Calculations on vacancy-mediated migration of bismuth in zirconium(IV) carbide (space group Fm$\bar{3}$m, No. 225) (occupying the Zr lattice site, associated with a missing Zr atom) with r²SCAN yield a Bader charge on Bi at the saddle point of 0.56 e, a Bi magnetic moment at the saddle point of 0 Bohr magnetons, a saddle-point relaxation volume of 14.9 Å³ and a closest Bi-C contact in the saddle-point configuration of 2.43 Å.
With GGA-PBEsol, we obtain for the band of the O-H stretch of weakly hydrogen-bonded OH bonded to Si (the lower in wavenumber of 2 such; one mode per cell) at the reacting site before the step O-H* + Si(nPr)Cl3 → O-Si(nPr)Cl2* + HCl on Q³ α-cristobalite SiO$_{2}$(101) surface (4.9 SiOH nm⁻²) (1.6 nm² per periodic cell) (remark: not checked against measurements; rough, from few k-points) an IR band intensity per simulation cell (sum over both field directions parallel to the surface) of 540 km/mol.
With LAK ΔSCF on r2SCAN geometries, we obtain for an O atom (neighbours Ga at 1.81 Å (which has 4 O), In at 2.06 Å (5 O), In at 2.11 Å (6 O); 2.13 Å from the defect) at an O vacancy (charge +2; the missing O was bonded to 1 In, 1 Ga and 1 Zn; nearest metals Ga at 2.4 Å, In at 2.5 Å, Zn at 2.6 Å, Ga at 2.8 Å and Zn at 3.3 Å) in a-InGaZnO$_{4}$ (low density, 5.24 g/cc) (remark: not checked against measurements; a learned potential made the glass; without the cell's charged background, about 0.2 eV higher per unit of positive charge) an O 1s binding energy relative to the average for oxygen in the defect-free film of 0.64 eV.
Calculations on the C$_{\mathrm{O}}$-Cu$_{\mathrm{i}}$ associate in monoclinic hafnium(IV) oxide (space group P2$_{1}$/c, No. 14) (charge -1, on the O site with 4 Hf at 2.14 to 2.25 Å, atom: C with 1 Cu at 1.92 Å and 4 Hf at 2.13 to 2.22 Å, part of the defect) with PBEsol ΔSCF on r2SCAN geometries (remark: such values missed their lab check) yield a C 1s XPS chemical shift vs. interstitial C (q = +4) of -10.76 eV.
Calculations on an interfacial O-vacancy–NH complex at the HfO$_{2}$/Si(001) heterojunction (0.3 Å deep in a-HfO$_{2}$ from interface 1 (top (001) surface of Si)) with TASK (remark: one site in one model; shallow levels aren't counted; the passivant doesn't stay bonded at the defect; includes a wider rearrangement of the stack; its depth differs with its charge) yield a thermodynamically stable charge state with the Fermi level at the Si valence band maximum of 2 e and a stable charge state with the Fermi level at the conduction band minimum of Si of 0.00 e.
With HSE, we obtain for the Al$_{\mathrm{B}}$-O$_{\mathrm{N}}$ associate in hexagonal boron nitride (at the measured lattice, charge 0, spin 1/2, about Cs symmetry, nucleus: O with 2 B at 1.43 Å and 1 Al at 1.88 Å, part of the defect, 3.26 Å from the atom with the most spin) an isotropic hyperfine parameter a for ¹⁷O of -56.4 MHz, a ¹⁷O dipolar hyperfine coupling T (A∥ = a$_{iso}$ + 2T) of -6.84 MHz, a ¹⁷O quadrupole coupling constant of -5.32 MHz, an asymmetry of the EFG tensor of 0.52, a net spin within the atom's Voronoi cell of 0.056 electrons and a l = 0 projected spin population in the atom's PAW sphere of 0.006 electrons.
Calculations on the product complex of the gas-phase protolysis MnCp2 + CH3C(O)OH → Mn(CH3C(O)O)Cp + CpH (sextet) with ωB97M-V//ωB97X-D3(BJ) (remark: not checked against measurements; a ground state's spin is unsure) yield a ΔH_298 with respect to the isolated reactants of -75.5 kJ mol⁻¹.
With rev-vdW-DF2, we obtain for a layer of atomic H on the Al-terminated Al3Ti(110) surface (10.0 H atoms/nm²) (remark: this method missed its lab check on pure metals) a mean adsorption energy per adsorbed H atom w.r.t. ½ H$_{2}$ in the gas phase, negative if exothermic of -0.10 eV.
With r2SCAN+rVV10, we obtain for the band of the Si-H stretch of SiH bonded to three Si (the 2nd highest in wavenumber of 3 such; 2 modes per cell) at the reacting site after the step Si-H* + Ir(acac)3 → Si-Ir(acac)2* + Hacac on Si(100)-(2×1), with one H on each dimer atom (1.2 nm² cell) (remark: the product may have lower forms) a bond length averaged over the stretching bonds of 1.485 Å and a bond-projected interatomic force constant in Cartesian coordinates of 16.5 eV/Å².
With r2SCAN+rVV10, we obtain for the reaction HBr(g) → HBr(surface, split or whole) on clean (110) surface of rutile-phase GeO$_{2}$ following HBr adsorption to a coverage of 3.7 molecules/nm² (1.07 nm² slab cell) (remark: not checked against measurements; sensitive to the slab's thickness) a cumulative average reaction energy up to this coverage, starting from zero of -1.67 eV and a coverage-averaged reaction energy, 2.8 nm⁻² → this coverage of -1.05 eV.
Calculations on the reaction O(surface) + H2S(g) → S(surface) + H2O(g) on initially bare α-Al2O3(1-102), after replacing 8.2 O per nm² by S (1.22 nm² cell) with HSE06//r2SCAN+rVV10 (remark: not checked against measurements; a rebuilt layer, which a real surface needn't reach) yield a cumulative average reaction energy up to this coverage, starting from zero of 0.63 eV and a coverage-averaged reaction energy, 6.6 nm⁻² → this coverage of 0.67 eV.
Calculations on an O atom (bonded to 2 In and 1 Ga; 3.34 Å from the defect) at an O vacancy (charge 0; the missing O was bonded to 3 Ga; nearest metals Ga at 1.5 Å, Ga at 1.6 Å, Ga at 2.6 Å, In at 3.1 Å and Ga at 3.4 Å) in a-InGaO (In:Ga = 1:2) with r²SCAN (remark: such values missed their lab check; a learned potential made the glass) yield a ¹⁷O NMR quadrupolar coupling parameter C_Q of 4.96 MHz and an asymmetry η$_{Q}$ of the quadrupole coupling tensor of 0.46.